DFT results

Within vdW-DF-C09, TiCu5 (Cmmm) is found to have a density of states N(E) averaged over approximately E_F ± 0.2 eV of 0.768 states/eV per atom.
Mo2AsP (Pmn21) was studied in r2SCAN+SOC, where its density of states N(E) averaged over approximately E_F ± 0.2 eV equals 0.485 states/eV per atom.
LaAg2Sn2 (I4/mmm) was studied in DFT-LDA, where its density of states N(E) averaged over approximately E_F ± 0.2 eV equals 0.267 states/eV per atom.
Within DFT-LDA, TaRuNiZn (F-43m) is found to have a density of states N(E) averaged over approximately E_F ± 0.2 eV of 0.725 states/eV per atom and an average band velocity magnitude at E_F of 3.451 10⁵ m/s.
Within r2SCAN meta-GGA, RuNi7 (Fm-3m) is found to have a density of states N(E) averaged over approximately E_F ± 0.2 eV of 1.003 states/eV per atom, a spin polarization near E_F of -66.36 % and a maximum local spin moment of 1.550 μ_B.
Within TM, TiPd2In (P4/mmm) is found to have a density of states N(E) averaged over approximately E_F ± 0.2 eV of 0.556 states/eV per atom and an average band velocity magnitude at E_F of 3.496 10⁵ m/s.
Within HSE06 hybrid DFT, YTiN2 (R-3m) is found to have a density of states N(E) averaged over approximately E_F ± 0.2 eV of 0.247 states/eV per atom, an average band velocity magnitude at E_F of 7.357 10⁵ m/s, a Hill-averaged shear modulus G_H of 163.7 GPa, an E_Hill of 397.0 GPa, an elastic modulus C11 of 420.9 GPa and an elastic modulus C12 of 118.9 GPa.
Within DFT (PBEsol), Ir3Zn (I4/mmm) is found to have a density of states N(E) averaged over approximately E_F ± 0.2 eV of 0.548 states/eV per atom, an average band velocity magnitude at E_F of 4.709 10⁵ m/s, a Hill-averaged shear modulus G_H of 139.6 GPa, an E_Hill of 364.0 GPa, an elastic modulus C11 of 442.0 GPa and an elastic modulus C12 of 247.1 GPa.